Computed values

[r²SCAN molecular dynamics] initially bare Ge(100), with buckled dimers (p(2×2)), then modified (added HF: 6.3 per nm²), recoil ejection of HF from the surface, kick along the outward normal to the group HF as a whole, which has no covalent bonds to the surface and whose F is outermost, 1.28 nm² cell at 0 K (remark: this method missed its lab check on differences between elements' cohesive energies; may be off, as the trajectory didn't conserve energy well; the threshold for a recoil of one of its atoms alone could be quite different): threshold energy for recoil ejection = 1.36 eV, ratio of the recoil energy threshold to the removal energy with atoms held fixed = 1.16